{"compound": "triclinic In1 N1 O4", "space_group": "P-1", "method": "rev-vdW-DF2", "net moment [μB/atom]": 0.00}
{"compound": "orthorhombic Ca1 Nb2 O4", "space_group": "Cmcm", "system": "(130) slab", "method": "r2SCAN meta-GGA", "surface energy [J/m2]": 1.30}
{"compound": "orthorhombic LuF3", "method": "r2SCAN meta-GGA", "shear modulus [GPa]": 45, "Young's modulus [GPa]": 113}
{"compound": "monoclinic Ir1 O4 Sc1", "space_group": "P21/c", "method": "r2SCAN meta-GGA", "density [g/cm³]": 7.46, "energy above competing phases [meV/atom]": 29, "cohesive energy [eV/atom]": 5.81}